Calculated properties

crystal  case  functional  remark  result
free-standing monolayer 1H-MoSe2 with a vacancy of one Mo and all its six Se neighbours  supercell containing 74 atoms, periodic in-plane  HSE06+rVV10 on r2SCAN+rVV10 geometries  -  highest filled level relative to the vacuum -5.64 eV; lowest empty level relative to the vacuum -4.82 eV
one Ir atom on free-standing single-layer h-BN with a one-ring hole of six atoms, mono-H-terminated at its 6 rim atoms  adatom at its adsorption site, supercell with 72 sheet atoms  HSE06+rVV10 on r2SCAN+rVV10 geometries  -  highest filled level relative to the vacuum (on the atom's side) -4.96 eV; lowest empty level relative to the vacuum (on the atom's side) -3.32 eV
one K atom on free-standing pristine monolayer 1H-WS2  where it lands, in a periodic sheet of 81 atoms  r2SCAN+rVV10  the spin state depends on the k-mesh  highest filled level relative to the vacuum (on the atom's side) -2.94 eV; lowest empty level relative to the vacuum (on the atom's side) -2.88 eV
single Re atom on freestanding pristine monolayer 1T-PtSe$_2$  adatom at its adsorption site, supercell with 48 sheet atoms  HSE06+rVV10 on r2SCAN+rVV10 geometries  -  highest filled level relative to the vacuum (on the atom's side) -5.39 eV; lowest empty level relative to the vacuum (on the atom's side) -4.62 eV